Calculated properties

Task: estimate the PBE result for a (001) film of In (about 13 Å thick, with Sn for the outermost In).
Answer: average DOS within approximately ±0.2 eV of the Fermi level 0.354 states/eV per atom

Task: estimate the LDA result for a neutral O vacancy defect (VO) (4-fold site) in sodalite-type Al6Ca4O13 (46-atom cell, from the pure elements) (remark: doubtful: it includes the strain energy of another functional's geometry).
Answer: defect formation enthalpy ΔHf 5.75 eV

Q: What does HSEsol give for a sheet of Sb2Te3 (Pnma) (2 layers)?
A: The electron affinity is 4.09 eV.

Task: estimate the PBE result for quaternary Heusler CoFeSiV.
Answer: average DOS within approximately ±0.4 eV of the Fermi level 0.669 states/eV per atom, spin polarization ratio near the Fermi energy 62.10 % and largest on-site spin moment 1.136 μB